crystal, space group, functional, remark, alloy formation enthalpy from the P3m1 parent compounds AlSiP and AlSiAs [meV/atom]
Al4Si4AsP3, "Cm, #8", SOGGA, doubtful: it includes the strain energy of another functional's geometry, 0.132